{"formula": "Cs3PrSm2Se6 (cesium praseodymium samarium selenide)", "sg": "No. 12", "xc": "r2SCAN+rVV10 shifted to the HSE06 gap", "refractive index along c* at a wavelength of 589 nm": 2.36, "refractive index for 589 nm light polarised parallel to the b-axis": 2.49, "index of refraction along a at a wavelength of 589 nm": 2.49}
{"formula": "Rb4Y3UTe8 (rubidium yttrium uranium telluride)", "sg": "No. 166", "xc": "r2SCAN+rVV10", "m_h* (ab plane) [mₑ]": 6.0}
{"formula": "antiperovskite Ti3InN", "xc": "r²SCAN", "remark": "metallic, and in good metals electrons carry most of the heat", "Pugh's ratio B/G": 2.25, "longitudinal sound velocity v_L [km s⁻¹]": 6.33, "transverse speed of sound [km s⁻¹]": 3.34, "mean sound velocity v_m [km s⁻¹]": 3.74, "T_Debye [K]": 454, "amorphous limit of the lattice thermal conductivity [W m⁻¹ K⁻¹]": 1.2}
{"formula": "La3Pd3Au2 intermetallic", "sg": "No. 189", "xc": "r²SCAN", "bulk modulus B_0 [GPa]": 88}
{"formula": "Ba2Au3ZnSb4 (barium gold zinc antimonide)", "sg": "No. 115", "xc": "r2SCAN+rVV10", "optical absorption per unit volume of a small spherical particle in water between 400 and 700 nm [μm²/μm³]": 15, "optical absorption per unit volume of a small spherical particle in water between 700 and 1350 nm [μm²/μm³]": 6.9}
{"formula": "CaPdPb", "sg": "P-62m", "xc": "r²SCAN", "mean interband ε″ (800–2500 nm)": 31}
{"formula": "AcAgSeS", "sg": "R-3m", "xc": "r2SCAN+rVV10 shifted to the HSE06 gap", "n_∞": 2.55, "electronic dielectric constant": 6.51, "optical constant n at 589 nm": 2.78, "Δn (long-wavelength limit)": 0.058, "optical anisotropy Δn (589 nm)": 0.102, "E_onset (direct absorption, α = 1/μm) [eV]": 2.40}
{"formula": "La2NF", "sg": "No. 166", "xc": "r²SCAN", "per-atom electron population of the occupied La(5d) states": 1.8, "occupied La 5d band center relative to the Fermi level [eV]": -2.32, "per-atom electron population of the occupied La(4f) states": 0.2, "occupied La 4f band center relative to the Fermi level [eV]": -2.37, "per-atom electron population of the occupied N(2p) states": 3.8, "occupied N 2p band center relative to the Fermi level [eV]": -3.53}
{"formula": "Fr2PoS2", "sg": "No. 36", "xc": "r2SCAN+rVV10", "energy above the hull (EAH) [meV atom⁻¹]": 0.0, "theoretical density [g/cm³]": 6.47, "SOC-corrected formation energy [eV/atom]": -0.939}
{"formula": "C8H8Ag2N6O11Zn", "sg": "P-1", "xc": "HSE06", "calculated direct band gap [eV]": 3.85, "bandgap calculated with spin–orbit coupling (SOC) [eV]": 3.78}
{"formula": "TaPt4Zn3 intermetallic", "sg": "No. 123", "xc": "r²SCAN", "modulus of rigidity [GPa]": 83.0, "E [GPa]": 220, "Poisson's ratio": 0.32, "theoretical density [g/cm³]": 16.4, "bulk modulus [GPa]": 207, "A^U": 0.49}
{"formula": "ZrTi2Ni2Pd2As4", "sg": "No. 6", "xc": "r²SCAN", "E_form [eV/atom]": -0.78}